DFT results

According to r²SCAN, Y2PdAl6 (P-3m1) has an unscreened free-carrier plasma energy ħω_p of 3.98 eV, a lowest of the three principal unscreened plasma energies of 3.76 eV, an energy of the lowest plasmon mode of 15.13 eV, a negative of the ratio of the real to the imaginary part of the permittivity at 633 nm of 0.09, a solar absorptance αs (opaque) of 39 % and a visible light transmission (VLT) through a 10 nm film of 21 %.

At the r²SCAN level, Zr4BiSbAs2 (P-6m2, no. 187) shows an unscreened free-carrier plasma energy ħω_p of 2.36 eV, a lowest of the three principal unscreened plasma energies of 1.99 eV, an energy of the lowest plasmon mode of 17.71 eV, a solar absorptance αs (opaque) of 48 %, a visible light transmission (VLT) through a 10 nm film of 26 % and a hyperbolic window width of 0.00 eV.

At the r²SCAN level, copper tin germanide (Cu5SnGe) (P4/mmm, no. 123) shows an unscreened free-carrier plasma energy ħω_p of 7.53 eV, a lowest of the three principal unscreened plasma energies of 6.37 eV, an energy of the lowest plasmon mode of 14.70 eV, a negative of the ratio of the real to the imaginary part of the permittivity at 633 nm of 0.48, a solar absorptance αs (opaque) of 30 % and a visible light transmission (VLT) through a 10 nm film of 38 %.

At the r²SCAN level, TaCoAl5 intermetallic (P4/mmm, no. 123) shows an unscreened free-carrier plasma energy ħω_p of 4.94 eV, a lowest of the three principal unscreened plasma energies of 3.63 eV, an energy of the lowest plasmon mode of 17.80 eV, a solar absorptance αs (opaque) of 43 %, a visible light transmission (VLT) through a 10 nm film of 28 % and a hyperbolic window width of 0.00 eV.

At the r²SCAN level, CaAg2In intermetallic (Fm-3m, no. 225) shows an unscreened free-carrier plasma energy ħω_p of 6.35 eV, an energy of the lowest plasmon mode of 3.56 eV, a spectral width of the transmission window above the plasmon of 0.00 eV, a negative of the ratio of the real to the imaginary part of the permittivity at 633 nm of 1.4, a solar absorptance αs (opaque) of 26 % and a visible light transmission (VLT) through a 10 nm film of 36 %.

According to r²SCAN, Ba2Pd5Au12 (R-3m) has an unscreened free-carrier plasma energy ħω_p of 3.87 eV, a lowest of the three principal unscreened plasma energies of 3.49 eV, a negative of the ratio of the real to the imaginary part of the permittivity at 633 nm of 0.07, a solar absorptance αs (opaque) of 43 %, a visible light transmission (VLT) through a 10 nm film of 28 % and a hyperbolic window width of 0.00 eV.

At the r²SCAN level, LaAgAuAl2 intermetallic (I-4m2, no. 119) shows an unscreened free-carrier plasma energy ħω_p of 5.29 eV, a lowest of the three principal unscreened plasma energies of 5.07 eV, an energy of the lowest plasmon mode of 11.87 eV, a negative of the ratio of the real to the imaginary part of the permittivity at 633 nm of 0.26, a solar absorptance αs (opaque) of 37 % and a visible light transmission (VLT) through a 10 nm film of 34 %.

At the r²SCAN level, ScMgAgAu intermetallic (F-43m, no. 216) shows an unscreened free-carrier plasma energy ħω_p of 5.77 eV, an energy of the lowest plasmon mode of 11.01 eV, a negative of the ratio of the real to the imaginary part of the permittivity at 633 nm of 0.62, a solar absorptance αs (opaque) of 32 %, a visible light transmission (VLT) through a 10 nm film of 44 % and an average interband dielectric loss factor ε″ over the 800–2500 nm band of 34.